Computed values

PBE run on M'-yttrium orthotantalate, under biaxial strain of -2.25% in the (001) plane finished: hole conductivity effective mass (directional harmonic mean) = 1.855 m_e, E_strain = 10.85 meV per atom, average in-plane normal stress (+ tensile, − compressive) = -6.351 GPa